DFT results

r²SCAN+U gives MnSb2O6 (manganese(II) antimonate) in C2/m, no. 12 a worst-axis resistivity scaling figure of merit ρ0 × λ of 250 ×10⁻¹⁶ Ω m².